Computed values

According to ωB97M-V/SMD//B3LYP-D4, NH₃-induced splitting of Al(OH)₂(H₂O)-OAl(OH)₂(H₂O) (Al₂O₃ model cluster) at its Al–O bond under aqueous conditions (3 further explicit waters, etchant at 1 mol/L, a path on which the metal first binds the new group) (remark: this method missed its lab check; the change with temperature is unreliable; the metal has fewer neighbors than in many solids, so may react far more easily than its film; the metal may hold too few waters; ωB97M-V's barriers on metals are below measured ones; forms with a further bridge, which can be much lower, were left out) has a Δ‡G at 80 °C (greatest increase from the reactants or any preceding local minimum) of 50.9 kJ/mol and a log10(k_Eyring/s⁻¹) per bond at 80 °C with 1 mol/L etchant of 5.3.
According to ωB97M-V/SMD//B3LYP-D4, P–O bond cleavage in PO(OH)₂-OPO(OH)₂ (a cluster model of phosphosilicate glass) by HF₂⁻ in aqueous solution (3 further explicit waters, etchant at 1 mol/L, associative path) (remark: this method missed its lab check; the change with temperature is unreliable) has a Δ‡G at 80 °C (greatest increase from the reactants or any preceding local minimum) of 84.2 kJ/mol and a log10(k_Eyring/s⁻¹) per bond at 80 °C with 1 mol/L etchant of 0.4.
According to ωB97M-V/SMD//B3LYP-D4, the aqueous cleavage of the Si-O bond of Si(OSi(OH)3)(OH)2-OSi(OH)3 (a cluster model of SiO2) by HF2⁻ (3 further explicit waters, etchant at 1 mol/L, associative path) (remark: this method missed its lab check; the change with temperature is unreliable) has a Δ‡G at 80 °C (greatest increase from the reactants or any preceding local minimum) of 44.4 kJ/mol and a log10(k_Eyring/s⁻¹) per bond at 80 °C with 1 mol/L etchant of 6.3.
At the ωB97M-V/SMD//B3LYP-D4 level, the cleavage of the Ge–O bond in Ge(OH)₃-OH by aqueous HCl (3 further explicit waters, etchant at 1 mol/L, its parts already together, associative path) (remark: this method missed its lab check; the change with temperature is unreliable) shows a Δ‡G at 80 °C (greatest increase from the reactants or any preceding local minimum) of 35.6 kJ/mol and a log10 of the pseudo-first-order Eyring rate constant per bond in s⁻¹ at 80 °C and 1 mol/L preassociated etchant of 7.6.
According to ωB97M-V/SMD//B3LYP-D4, the aqueous cleavage of the Ga-O bond of Ga(OH)2(H2O)-OGa(OH)2(H2O) (a cluster model of Ga2O3) by water (helped by NH3) (3 further explicit waters, etchant at 1 mol/L, hydrolysis) (remark: this method missed its lab check; the change with temperature is unreliable; the metal has fewer neighbors than in many solids, so may react far more easily than its film; the metal may hold too few waters; ωB97M-V's barriers on metals are below measured ones; forms with a further bridge, which can be much lower, were left out) has a Δ‡G at 80 °C (greatest increase from the reactants or any preceding local minimum) of 33.0 kJ/mol and a log10(k_Eyring/s⁻¹) per bond at 80 °C with 1 mol/L etchant of 8.0.
At the ωB97M-V/SMD//B3LYP-D4 level, aqueous-phase scission of the silicon–germanium bond in SiH₃-GeH₃ (a molecular model for SiGe) by the F⁻ ion (3 further explicit waters, etchant at 1 mol/L, associative path) (remark: this method missed its lab check; the change with temperature is unreliable; ωB97M-V's barriers for Ge and SiGe are far above those from measured etch rates) shows a Δ‡G at 80 °C (greatest increase from the reactants or any preceding local minimum) of 81.5 kJ/mol and a log10(k_Eyring/s⁻¹) per bond at 80 °C with 1 mol/L etchant of 0.8.
At the ωB97M-V/SMD//B3LYP-D4 level, the cleavage of the Si–N bond of the silicon nitride cluster model Si(NH₂)₂F-NHSiH₃ by HCl in aqueous solution (3 further explicit waters, etchant at 1 mol/L, its parts already together, associative path) (remark: this method missed its lab check; the change with temperature is unreliable; probably overstates the barrier, as another protonated group would leave first; ωB97M-V's Si-N barriers are far below those from measured etch rates) shows a ΔG‡ at 80 °C (maximum rise in G from the reactants or any prior on- or off-path minimum) of 113.8 kJ/mol and a log10 of the pseudo-first-order Eyring rate constant per bond in s⁻¹ at 80 °C and 1 mol/L preassociated etchant of -4.0.
At the ωB97M-V/SMD//B3LYP-D4 level, aqueous Si-N scission with OH⁻ as the etching species (Si(NH₂)₃-NHCH₃ cluster for SiCN) (3 further explicit waters, etchant at 1 mol/L, associative path) (remark: this method missed its lab check; the change with temperature is unreliable; ωB97M-V's Si-N barriers are far below those from measured etch rates) shows a Δ‡G at 80 °C (greatest increase from the reactants or any preceding local minimum) of 86.5 kJ/mol and a log10(k_Eyring/s⁻¹) per bond at 80 °C with 1 mol/L etchant of 0.1.